DFT results

With DFT-PBEsol, we obtain for wurtzite GaAs (P63mc) (+2.25% shear strain between [0001] and [11-20]) a lowest zone-centre optic mode frequency (negative when imaginary) of 53.94 1/cm.

Calculations on NiCuIn4 (P4/mmm) (on the lattice of NiAgIn4) with DFT-r2SCAN yield a lowest zone-centre optic mode frequency (negative when imaginary) of 59.74 1/cm.